According to GGA-PBEsol, an Al-on-Mg substitution (Al(Mg)) (site 1 of 3) in monoclinic Ga2Mg3O8Sn (space group Cm, no. 8) (site fraction 1/6) has a substitution energy of -0.39 eV.

According to r²SCAN, an As-on-Si substitution (As(Si)) (next to 4 Mo, 2 Si and 4 Ti) in monoclinic Mo2Si5Ti4 (space group C2/c, no. 15) (site fraction 1/20) has a substitution energy of 0.64 eV.

At the r2SCAN+D3(BJ) level, an Y-on-Ba substitution (Y(Ba)) in tetragonal BaO (space group P42/mnm, no. 136) (site fraction 1/16) (remark: doubtful: it includes the strain energy of another functional's geometry) shows a substitution energy of -1.54 eV.

At the r2SCAN+D3(BJ) level, a Ge-on-Sb substitution (Ge(Sb)) in tetragonal AlIn4P3Sb2 (space group I-4m2, no. 119) (site fraction 1/6) shows a substitution energy of 0.82 eV.

At the N12 level, a Be-on-Zn substitution (Be(Zn)) in hexagonal TeZn (space group P6422, no. 181) (site fraction 1/12) shows a substitution energy of 0.57 eV.

At the PET-OMat-S (machine-learned potential) level, Cu substituting for Mg (site 2 of 2) in Mg5Zn3O8 (space group I4/mmm) (1 in 10) shows a substitution energy of 4.74 eV.

At the DFT-LDA level, a F-on-O substitution (F(O)) in tetragonal BaOSb2Sr3 (space group I4mm, no. 107) (site fraction 1/5) (remark: doubtful: it includes the strain energy of another functional's geometry) shows a substitution energy of 0.57 eV.

According to rev-vdW-DF2, a Sb-on-Se substitution (Sb(Se)) in trigonal HfPtS2Se2 (space group P-3m1, no. 164) (site fraction 1/8) has a substitution energy of 0.86 eV.